Simulation summary

formula  space group  theory  result
AlInS$_3$  Cmc2$_1$  r2SCAN+rVV10  n(In 5s) per atom summed over filled states 0.9; VBM-referenced center of mass of the occupied In 5s partial DOS -6.08 eV; n(In 5p) per atom summed over filled states 1.5; n(Al 3p) per atom summed over filled states 1.7; n(S 3p) per atom summed over filled states 4.6; VBM-referenced center of mass of the occupied S 3p partial DOS -2.41 eV
Sc3InO  Cm  r2SCAN  n(O 2p) per atom summed over filled states 4.9; mean energy of the filled oxygen 2p states measured from the Fermi level -6.52 eV
FrAs4O6Br  P6/mmm  r2SCAN+rVV10  n(As 4s) per atom summed over filled states 1.4; VBM-referenced center of mass of the occupied As 4s partial DOS -7.40 eV; n(As 4p) per atom summed over filled states 1.7; VBM-referenced center of mass of the occupied As 4p partial DOS -4.42 eV; n(O 2p) per atom summed over filled states 4.9; VBM-referenced center of mass of the occupied O 2p partial DOS -3.88 eV
C$_{18}$H$_{12}$F$_3$NO$_3$  P$\bar{1}$  r2SCAN+rVV10  n(N 2p) per atom summed over filled states 3.3; VBM-referenced center of mass of the occupied N 2p partial DOS -5.61 eV; n(F 2p) per atom summed over filled states 5.2; VBM-referenced center of mass of the occupied F 2p partial DOS -5.87 eV
TiCoTeO$_6$  P$\bar{3}$1c  r2SCAN+U  n(Te 5p) per atom summed over filled states 1.2; VBM-referenced center of mass of the occupied Te 5p partial DOS -5.66 eV; n(O 2p) per atom summed over filled states 5.0; VBM-referenced center of mass of the occupied O 2p partial DOS -2.75 eV
Ga$_2$MgAs$_2$  P2/m  r2SCAN  n(Ga 4s) per atom summed over filled states 1.1; mean energy of the filled gallium 4s states measured from the Fermi level -6.73 eV; n(Ga 4p) per atom summed over filled states 1.9; n(As 4s) per atom summed over filled states 1.6; mean energy of the filled arsenic 4s states measured from the Fermi level -11.04 eV; n(As 4p) per atom summed over filled states 4.1
Ba4U3O10  C2  r2SCAN+U  n(Ba 5p) per atom summed over filled states 5.9; VBM-referenced center of mass of the occupied Ba 5p partial DOS -14.40 eV; n(U 6d) per atom summed over filled states 1.5; VBM-referenced center of mass of the occupied U 6d partial DOS -5.53 eV; n(U 5f) per atom summed over filled states 2.8; VBM-referenced center of mass of the occupied U 5f partial DOS -1.73 eV
C$_3$H$_{10}$ClN$_3$S  P$\bar{1}$  r2SCAN+rVV10  n(C 2p) per atom summed over filled states 2.7; VBM-referenced center of mass of the occupied C 2p partial DOS -5.17 eV; n(H 1s) per atom summed over filled states 0.6; VBM-referenced center of mass of the occupied H 1s partial DOS -6.88 eV; n(N 2p) per atom summed over filled states 3.9; VBM-referenced center of mass of the occupied N 2p partial DOS -6.48 eV
La6MgZn5  Immm  r2SCAN  n(La 5d) per atom summed over filled states 2.7; mean energy of the filled lanthanum 5d states measured from the Fermi level -1.47 eV; n(La 4f) per atom summed over filled states 0.1; mean energy of the filled lanthanum 4f states measured from the Fermi level -0.87 eV; n(Zn 3d) per atom summed over filled states 9.9; mean energy of the filled zinc 3d states measured from the Fermi level -7.15 eV
Ga$_4$Ni$_8$Sc$_3$  Fm$\bar{3}$m  r2SCAN  n(Sc 3d) per atom summed over filled states 1.9; mean energy of the filled scandium 3d states measured from the Fermi level -2.30 eV; n(Ni 3d) per atom summed over filled states 8.9; mean energy of the filled nickel 3d states measured from the Fermi level -2.00 eV; n(Ga 4s) per atom summed over filled states 1.3; mean energy of the filled gallium 4s states measured from the Fermi level -7.36 eV
ZnAg$_8$  I4/mmm  r2SCAN  n(Ag 4d) per atom summed over filled states 9.9; mean energy of the filled silver 4d states measured from the Fermi level -4.87 eV; n(Zn 3d) per atom summed over filled states 10; mean energy of the filled zinc 3d states measured from the Fermi level -7.69 eV
LaIr2B2C  I4/mmm  r2SCAN  n(La 5d) per atom summed over filled states 1.9; mean energy of the filled lanthanum 5d states measured from the Fermi level -3.33 eV; n(La 4f) per atom summed over filled states 0.2; mean energy of the filled lanthanum 4f states measured from the Fermi level -1.88 eV; n(Ir 5d) per atom summed over filled states 7.9; mean energy of the filled iridium 5d states measured from the Fermi level -2.85 eV